Computed values

[r²SCAN-D4//ωB97X-D3(BJ)] gas-phase dissociation PMe2(NiPr2) → PMe(NiPr2) + CH3 (remark: not checked against measurements): bond dissociation energy at 0 K = 2.71 eV
[HSE06 (relaxed in HSE06) + transition-state theory with r²SCAN prefactors] interstitial N2 molecule in InGaZnO4 (amorphous, 3 K/ps cooling), mean over sites beside voids (remark: a learned potential made the glass; not checked against measurements; a lower hop is often missed; one hop doesn't show how mobile it is): log10 of the lowest-barrier hop's rate per second (charge 0, N2 moves to another place, at 100 °C) = -10.2, log10 of the lowest-barrier hop's rate per second (charge 0, N2 moves to another place, at 250 °C) = -3.6, log10 of the lowest-barrier hop's rate per second (charge 0, N2 moves to another place, at 400 °C) = 0.1
[rev-vdW-DF2] α-cristobalite SiO2(101) with 4.9 single silanols per nm², band of the O-H stretch of hydrogen-bonded OH bonded to Si (2 modes per cell) at the reacting site after the step Hf-O-H* + SiH(NMe2)3 → Hf-O-SiH(NMe2)2* + HNMe2 (earlier: HfCl4 binds at O-H and loses Cl as HCl, then H2O replaces the grafted group's Cl with OH, releasing HCl (three times)), 1.6 nm² cell (remark: not checked against measurements; the product may have lower forms): infrared intensity (per cell, field normal to the surface) = 720 km/mol
[B3LYP-D4/C-PCM with 12 explicit outer waters] [Ce(C2O4)2(H2O)4]⁻(aq), dodecahedral, doublet, ligand bound by 4 carboxyl O; ligand, in any protonation state: oxalate: mean bond length from Ce to the ligand's carboxyl O = 2.491 Å, mean bond length from Ce to water = 2.624 Å, number of hydrogen bonds donated to the outer waters = 7, number of hydrogen bonds accepted from the outer waters = 10
[transition-state theory on RPBE with PBEsol's prefactor] single manganese adatom at a close-packed step of Rh(100) (remark: the same calculation in r2SCAN+rVV10 missed its lab check on barriers; the prefactor is assumed, and may be tenfold off): rate per path of descending the step by exchange (25 °C) = 1.1e-05 s⁻¹, rate per path of descending the step by exchange (100 °C) = 0.036 s⁻¹, rate per path of descending the step by exchange (250 °C) = 370 s⁻¹, rate per path of descending the step by exchange (400 °C) = 62000 s⁻¹
[HSE06-D3(BJ) on r²SCAN+rVV10 geometries] a bilayer of BiTeI (Te-Bi-I from the bottom) on BiTeI (I-Bi-Te from the bottom) in AcB BaC stacking, sites lettered from the bottom, anions in capitals (remark: not checked against measurements; sensitive to the layer spacing, which this method didn't relax): energy relative to AcB CbA stacking = 166.83 meV per unit cell
[LDA on r²SCAN+rVV10 geometries] ferroelectric t-PbTiO3(001) (P4mm) between (001)-oriented iridium plates with no voltage across them, 16 cation planes thick, ending in TiO2 below and PbO above, fcc Ir strained to fit the film, abrupt single-domain model (remark: not checked against measurements; carriers spilled into the film in r2SCAN+rVV10, so barriers and fields reflect a pinned band edge, not the interface; such voltages were far off in lab checks, mostly with the wrong sign): built-in voltage (top electron barrier minus bottom, at zero displacement field) = 0.70 V
[DD-r²SCAN] 4H-SiC, complex formed by a C vacancy and a vanadium atom occupying a Si lattice site, on the hexagonal site of C and the hexagonal site of Si, net spin 1 μB at charge 0 and 0 μB at charge -1 (remark: the spin is unsure; a lower electronic state was found; the carrier changes its orbital on the way; from an extrapolated curve; such barriers missed their lab check, and real ones can be far lower): classical capture barrier from the configuration-coordinate curves (hole capture at charge -1) = 0.86 eV